Within r2SCAN+rVV10, a hexagonal InN (11-20)/orthorhombic BaMgF4 (010) junction is found to have a work of separation per unit area of 0.528 J/m^2, a d_min (film–substrate) of 2.27 Å and an interface dipole potential of 0.312 eV.

Within r2SCAN+rVV10, a cubic CoSi2 (111)/tetragonal AgGaS2 (110) junction (remark: this method failed a lab check: work of separation) is found to have a work of separation per unit area of 1.22 J/m^2.

Within r2SCAN+rVV10, Lu(SeO3)F in P-1 is found to have a mass density of 5.94 g/cc and a cohesive energy of 5.37 eV per atom.

cubic Ca3BiN (110)/half-Heusler NbFeSb (110) was studied in r2SCAN+rVV10 with HSE06 band edges, where its valence band offset ΔE_v (positive if lower in the substrate) equals -0.124 eV and its conduction band offset ΔE_c (positive if lower in the substrate) equals -0.672 eV.

Within r2SCAN+rVV10, an orthorhombic WP2 (111)/cubic BeS (110) junction (remark: this method failed a lab check: work of separation) is found to have a work of separation per unit area of 0.606 J/m^2.

Within r2SCAN+rVV10, NiAl(110) on TiO2-ended SrTiO3(001) (cubic perovskite structure) (remark: this method failed a lab check: a work of adhesion's change between two substrates) is found to have an interface separation energy of 1.41 J/m^2, an interfacial work of adhesion (bounded above by 2γ of the metal) of 1.41 J/m^2 and a wetting angle θ of 107 deg.

I41/amd Sn(101) on P63/mmc Be(0001) was studied in r2SCAN+rVV10, where its work of separation per unit area equals 1.36 J/m^2, its d_min (film–substrate) equals 2.55 Å and its ΔΦ (film relative to the substrate) equals -1.34 eV.

an orthorhombic Ni2Si (001)/anti-K2NiF4-type Ca4Bi2O (001) junction was studied in r2SCAN+rVV10, where its d_min (film–substrate) equals 2.60 Å and its interface dipole potential equals 1.07 eV.

the junction between ZnS0.6875Se0.0625Te0.25 and Zn0.5Mg0.5S0.5Se0.5 grown on ZnS0.6875Se0.0625Te0.25(001) was studied in HSE06+SOC, where its conduction band offset ΔE_c (positive if lower in the first layer) equals 0.0908 eV, its valence band offset ΔE_v (positive if lower in the second layer) equals 0.862 eV, its theoretical band gap of the first layer equals 2.28 eV and its theoretical band gap of the second layer equals 3.23 eV.

Within r2SCAN+rVV10 with HSE06 band edges, monoclinic PbTi3O7 (100)/cubic PrN (100) (remark: 4f levels left out) is found to have a valence band offset ΔE_v (positive if lower in the substrate) of -2.08 eV and a conduction band offset ΔE_c (positive if lower in the substrate) of 0.783 eV.

Within r2SCAN+rVV10, a ζ-Fe2N-type W2C (010)/zinc-blende BN (110) junction (remark: this method failed a lab check: work of separation) is found to have a work of separation per unit area of 2.60 J/m^2.

orthorhombic Nd2S3 (101)/cubic Ge (110), fit 2 was studied in r2SCAN+rVV10 with HSE06 band edges (remark: 4f levels left out), where its valence band offset ΔE_v (positive if lower in the substrate) equals -1.42 eV and its conduction band offset ΔE_c (positive if lower in the substrate) equals -0.664 eV.

a cubic CsCl (110)/orthorhombic Sr3GeO (100) junction was studied in r2SCAN+rVV10, where its work of separation per unit area equals 0.505 J/m^2, its d_min (film–substrate) equals 2.87 Å and its interface dipole potential equals -1.00 eV.

Within r2SCAN+rVV10 with HSE06 band edges, cubic Rb2O (110)/cubic Mg3P2 (110) is found to have a valence band offset ΔE_v (positive if lower in the substrate) of -0.292 eV and a conduction band offset ΔE_c (positive if lower in the substrate) of 0.224 eV.

a body-centered cubic Li (110)/cubic ZnTe (110) junction was studied in r2SCAN+rVV10, where its d_min (film–substrate) equals 2.57 Å and its interface dipole potential equals -0.938 eV.

Within r2SCAN+rVV10 with HSE06 band edges, tetragonal ZnGeAs2 (101)/rhombohedral CsICl2 (01-12) is found to have a valence band offset ΔE_v (positive if lower in the substrate) of 0.989 eV and a conduction band offset ΔE_c (positive if lower in the substrate) of -1.20 eV.

the 2D heterostructure ScOBr/MoO3 was studied in HSE06 with r2SCAN's spin-orbit shift, where its theoretical band gap of the bottom layer equals 3.04 eV and its theoretical band gap of the top layer equals 4.83 eV.

the Pd impurity in Al at T = 700 K was studied in DFT-r2SCAN, where its GB segregation free energy equals -0.352 eV and its solute misfit volume equals -3.66 Å^3.

Within r2SCAN+rVV10 with HSE06 band edges, normal spinel MgIn2S4 (100)/cubic SrTiO3 (100) is found to have a valence band offset ΔE_v (positive if lower in the substrate) of 0.769 eV and a conduction band offset ΔE_c (positive if lower in the substrate) of 0.160 eV.

Within DFT-r2SCAN, the TiMo7 (101) surface in P4/mmm is found to have a surface energy of 3.21 J/m^2.

Within r2SCAN+rVV10, a spinel ZnRh2O4 (100)/matlockite-type CaHBr (001) junction is found to have a work of separation per unit area of 0.475 J/m^2, a d_min (film–substrate) of 2.47 Å and an interface dipole potential of 0.326 eV.

cubic KMgF3 (100)/cubic perovskite SrMnO3 (100) was studied in r2SCAN+rVV10 with HSE06 band edges, where its valence band offset ΔE_v (positive if lower in the substrate) equals -3.13 eV and its conduction band offset ΔE_c (positive if lower in the substrate) equals 4.72 eV.

fcc Cu (110) on rhombohedral LaCuO2 (01-12) was studied in r2SCAN+rVV10 with HSE06 band edges (remark: this method failed a lab check: a barrier's change between two metals on one substrate), where its electron Schottky barrier equals 1.65 eV and its hole Schottky barrier equals 2.17 eV.

orthorhombic InGaN2 (100) [wurtzite (11-20)]/double perovskite Ca3WO6 (001) was studied in r2SCAN+rVV10 with HSE06 band edges, where its valence band offset ΔE_v (positive if lower in the substrate) equals 2.53 eV and its conduction band offset ΔE_c (positive if lower in the substrate) equals -0.492 eV.

P-3m1 PdTe2(0001) on P63/mmc Ru(0001) was studied in r2SCAN+rVV10, where its work of separation per unit area equals 2.44 J/m^2, its d_min (film–substrate) equals 2.56 Å and its ΔΦ (film relative to the substrate) equals -0.267 eV.

Fd-3m LaPt2(111) on Pnma Ni2Si(001) was studied in r2SCAN+rVV10, where its work of separation per unit area equals 3.38 J/m^2, its d_min (film–substrate) equals 2.38 Å and its ΔΦ (film relative to the substrate) equals -1.16 eV.

Within a dielectric-dependent hybrid+SOC, the junction between SrZrO3 and PbTi0.75Zr0.25O3 grown on BiScO3(001) is found to have a valence band offset ΔE_v (positive if lower in the second layer) of -1.41 eV, a theoretical band gap of the first layer of 5.88 eV and a theoretical band gap of the second layer of 2.49 eV.

Within r2SCAN+rVV10 with HSE06 band edges, Pm-3m CsAu(110) on P42/mnm TiO2(110) is found to have a valence band offset ΔE_v (positive if lower in the substrate) of 2.83 eV and a conduction band offset ΔE_c (positive if lower in the substrate) of 0.527 eV.

a tetragonal MoO2 (100)/L-Mg2NF (101) junction, fit 2 was studied in r2SCAN+rVV10, where its d_min (film–substrate) equals 1.95 Å and its interface dipole potential equals 1.96 eV.

HfFe2Si2 in Pbcm was studied in DFT-r2SCAN, where its modulus of rigidity (G) equals 104 GPa and its elastic modulus (E) equals 260 GPa.

a hexagonal PdTe (10-11)/orthorhombic NbB (010) junction was studied in r2SCAN+rVV10, where its work of separation per unit area equals 3.63 J/m^2, its d_min (film–substrate) equals 2.31 Å and its ΔΦ (film relative to the substrate) equals 0.868 eV.

the junction between In0.25Al0.1875Ga0.5625As and Al0.375Ga0.625As0.75Sb0.25 grown on GaAs(001) was studied in HSE06+SOC, where its conduction band offset ΔE_c (positive if lower in the first layer) equals 0.374 eV, its valence band offset ΔE_v (positive if lower in the second layer) equals -0.226 eV, its theoretical band gap of the first layer equals 1.26 eV and its theoretical band gap of the second layer equals 1.41 eV.